RuNiGe4 (I4/mcm) | DFT-r2SCAN | a-axis length: 5.861 Å | lattice constant c: 10.49 Å
CaAuAl$_{2}$ (Cmcm), $\mathrm{In_{Al}}$, 1/16 substitution | DFT-r2SCAN | a-axis length: 4.354 Å | b-axis lattice constant: 10.47 Å | lattice constant c: 7.120 Å | ⟨d$_{NN}$⟩ (dopant site, 12-fold coordination): 3.120 Å | atomic volume change ΔΩ/Ω$_{0}$: 1.020 %
orthorhombic dicobalt silicide, $\mathrm{Au_{Si}}$, 1/8 substitution | DFT-r2SCAN | a-axis length: 4.885 Å | b-axis lattice constant: 3.760 Å | lattice constant c: 7.111 Å | ⟨d$_{NN}$⟩ (dopant site, 10-fold coordination): 2.512 Å | atomic volume change ΔΩ/Ω$_{0}$: 4.288 %
MnGa$_{2}$S$_{2}$Se$_{2}$ (P1), $\mathrm{Sn_{Ga}}$ (site 2 of 2), 1/10 substitution | DFT-r2SCAN | a-axis length: 5.610 Å | b-axis lattice constant: 5.646 Å | lattice constant c: 6.594 Å | ⟨d$_{NN}$⟩ (dopant site, 4-fold coordination): 2.631 Å | atomic volume change ΔΩ/Ω$_{0}$: 2.325 %
Ti$_{2}$W (I4/mmm) | DFT-r2SCAN | a-axis length: 3.225 Å | lattice constant c: 9.554 Å | theoretical density: 9.343 g cm⁻³ | mean NN distance: 2.707 Å | minimum distance between any two atoms: 2.707 Å
MgTiZn2 (P4/mmm) | DFT-r2SCAN | a-axis length: 4.366 Å | lattice constant c: 3.344 Å
stannite-type CZTS, $\mathrm{Hf_{Zn}}$, 1/4 substitution | DFT-r2SCAN | a-axis length: 5.500 Å | lattice constant c: 10.81 Å | ⟨d$_{NN}$⟩ (dopant site, 4-fold coordination): 2.398 Å | atomic volume change ΔΩ/Ω$_{0}$: 3.155 %
In$_{5}$Ga$_{2}$As$_{3}$Sb$_{4}$ (Cm) | DFT-r2SCAN | a-axis length: 7.652 Å | b-axis lattice constant: 4.414 Å | lattice constant c: 25.47 Å